DFT results

HSE run on oxygen vacancy with an added nitrogen atom near the interface of HfO₂ deposited on GaN(0001), Ga-face (0001) GaN/a-HfO₂ interface 1, 0.8 Å into the HfO₂ (remark: one site in one model; includes a wider rearrangement of the stack; this method missed its lab check) finished: (+3/+2) charge transition level above the VBM of GaN = 0.67 eV, (+2/+1) charge transition level above the VBM of GaN = 0.92 eV, (+1/-1) charge transition level above the VBM of GaN = 1.22 eV
HISS run on N vacancy with added 2 H near the interface of pseudomorphic Al0.25Ga0.75N on GaN(0001), Ga-face GaN(0001)/Al₀.₂₅Ga₀.₇₅N, interface no. 1, 1.6 Å on the GaN side (remark: one site in one model; a metastable level in HSE06; the same calculation in HSE06 missed its lab check) finished: (+1/0) charge transition level above the VBM of GaN = 3.90 eV, (0/-1) charge transition level above the VBM of GaN = 3.71 eV
TASK run on an O vacancy with added H near the interface of SiO2 on the polar faces of GaN, 1.2 Å into the amorphous SiO2 from interface 1, the Ga face, (0001), of GaN against SiO2 (remark: one site in one model; the passivant doesn't stay bonded at the defect; includes a wider rearrangement of the stack; the same calculation in HSE06 missed its lab check) finished: (+3/+1) charge transition level above the VBM of GaN = 0.88 eV
r²SCAN run on near-interface H_i at the GaN(0001)/Al₂SiO₅ interface, 2.8 Å inside the amorphous Al₂SiO₅ from interface 2, where it meets the N face (0001̄) of GaN, charge +1 geometry bonded to 1 O, charge -1 geometry bonded to 1 Al (remark: one site in one model; one charge is only metastable; not converged with the cell's size; its depth differs with its charge; the same calculation in HSE06 missed its lab check) finished: (+1/-1) charge transition level above the VBM of GaN = 2.54 eV
TASK run on nitrogen vacancy near the Si₃N₄/GaN(11̄00) interface, in GaN, 3.4 Å from interface 2, bonded to 4 Ga atoms (remark: one site in one model; the same calculation in HSE06 missed its lab check) finished: (+1/0) charge transition level above the VBM of GaN = 2.41 eV, (0/-1) charge transition level above the VBM of GaN = 2.52 eV
r²SCAN run on F on N's site with added H near the interface of Al2O3 on GaN(0001), Ga-face GaN(0001)/Al₂O₃, interface no. 1, 4.7 Å on the GaN side (remark: one site in one model; a metastable level in HSE06; its depth differs with its charge; the same calculation in HSE06 missed its lab check) finished: (+3/+2) charge transition level above the VBM of GaN = 1.96 eV
r²SCAN run on Ga vacancy point defect near the junction of GaN(0001) and Al₀.₅Ga₀.₅N lattice-coherent with it in the plane, 6.0 Å into Al₀.₅Ga₀.₅N from interface 2, the N-polarity (0001̄) surface of GaN adjoining Al₀.₅Ga₀.₅N, 4 N first neighbours (remark: one site in one model; one charge is only metastable; a broken-symmetry spin state; the same calculation in HSE06 missed its lab check) finished: (+1/0) charge transition level above the VBM of GaN = -0.21 eV